Computed values

ordered In0.5Ga0.5Sb (space group P3m1) by PET-MAD-S 1.6 (machine-learned potential) (remark: without LO-TO splitting) → highest phonon wavenumber at q = 0 (without LO–TO splitting) 205 1/cm
BaSrTi2O6 (space group P4mm), +1.2% uniaxial strain along [100] by PET-OMAD-S (machine-learned potential) (remark: without LO-TO splitting) → highest phonon wavenumber at q = 0 (without LO–TO splitting) 743 1/cm
AlH3 (space group R-3c), +1% [0001] uniaxial strain by PET-OMAD-S (machine-learned potential) (remark: without LO-TO splitting) → highest phonon wavenumber at q = 0 (without LO–TO splitting) 1924 1/cm
Ba2SrPBi (space group P4/mmm) by DFT (LDA) (remark: without LO-TO splitting) → highest phonon wavenumber at q = 0 (without LO–TO splitting) 243 1/cm